Computed values

Crystal & System & Functional & Remark & Result \\
\hline
bare amorphous HfO2 & bis(ethylcyclopentadienyl)ruthenium adsorbed on a full inhibitor layer of aniline (bound by aniline → C6H6N* + H*; 1.7 per nm²), 1.19 nm² cell & transition-state theory on optB88-vdW//r2SCAN+rVV10 & not checked against measurements; crowded by its periodic images; one patch of a glass that a learned potential made; with estimated vibrations & Arrhenius activation energy of molecular desorption (250 °C) 1.09 eV; log10 of the rate constant of molecular desorption in s⁻¹ (150 °C) 5.2; log10 of the rate constant of molecular desorption in s⁻¹ (250 °C) 7.7; log10 of the rate constant of molecular desorption in s⁻¹ (350 °C) 9.4 \\
amorphous SiO$_2$ with 4.1 OH/nm² & tetrakis(dimethylamido)hafnium adsorbed on a full inhibitor layer of octylphosphonic acid (bound by OctPO3H2 + OH* → PC8H18O3* + H2O; 4.1 per nm²), A = 1.45 nm² per cell & transition-state theory on optB88-vdW//r2SCAN+rVV10 & not checked against measurements; one patch of a glass that a learned potential made; the slab has a lower form; with estimated vibrations & Arrhenius activation energy of molecular desorption (250 °C) 0.98 eV; log10 of the rate constant of molecular desorption in s⁻¹ (150 °C) 7.4; log10 of the rate constant of molecular desorption in s⁻¹ (250 °C) 9.6; log10 of the rate constant of molecular desorption in s⁻¹ (350 °C) 11.1 \\
clean W(110) surface & H2O adsorbed on a full inhibitor layer of HCOOH (bound by HCOOH → CHO2* + ½ H2; 7.4 per nm²), A = 1.48 nm² per cell & transition-state theory on optB88-vdW//r2SCAN+rVV10 & r2SCAN+rVV10 missed its lab check on layers' densities and losses & Arrhenius activation energy of molecular desorption (250 °C) 0.47 eV; log10 of the rate constant of molecular desorption in s⁻¹ (150 °C) 9.9; log10 of the rate constant of molecular desorption in s⁻¹ (250 °C) 11.0; log10 of the rate constant of molecular desorption in s⁻¹ (350 °C) 11.8; log10 of the rate constant of molecular desorption in s⁻¹ (450 °C) 12.3 \\